compound & symmetry & case & method & remark & top zone-centre optical mode [cm⁻¹] \\
\hline
CdHgSeTe & R3m, #160 & - & DFT (PBEsol) & without LO-TO splitting & 160 \\
NaBa$_2$SbO & P4/mmm, #123 & - & MACE-MPA-0 (machine-learned potential) & without LO-TO splitting & 208 \\
Sc$_2$S & P4/nmm, #129 & - & AM05 & without LO-TO splitting & 366 \\
MgCd$_2$BiClI$_2$ & Pm, #6 & - & MACE-MPA-0 (machine-learned potential) & without LO-TO splitting & 238 \\
Sn$_2$GeSi & C2, #5 & uniaxial [100] strain of -1.2% & PET-OMat-S (machine-learned potential) & without LO-TO splitting & 417 \\
CoAg$_2$SnSe$_4$ & I$\bar{4}$, #82 & - & PET-OMat-S (machine-learned potential) & not the ground state; without LO-TO splitting & 232 \\
K$_4$PdP$_2$S$_8$ & P$\bar{1}$, #2 & - & MACE-MPA-0+D3(BJ) (machine-learned potential) & without LO-TO splitting & 562 \\
Ti$_6$AgGa & P$\bar{6}$m2, #187 & - & DFT (PBEsol) & without LO-TO splitting & 281 \\
L11 PtCu & - & +4.5% equibiaxial strain in (11$\bar{2}$0) & optB88-vdW & without LO-TO splitting & 185 \\
TiFe$_2$Co$_2$Au & Imm2, #44 & - & r2SCAN meta-GGA & doubtful; without LO-TO splitting & 332 \\
Ti$_6$N & Cmmm, #65 & - & DFT (PBEsol) & without LO-TO splitting & 667 \\
ZrTiZn$_4$ & F$\bar{4}$3m, #216 & - & MACE-MPA-0 (machine-learned potential) & without LO-TO splitting & 231 \\